First-principles data

compound & space group & case & method & DOS near E_F (about ±0.2 eV) [states/eV per atom] \\
\hline
Au1 Ca1 Sb1 & P6₃mc & ε_biax = +2.4% in the (101̄0) plane & LAK & 0.050 \\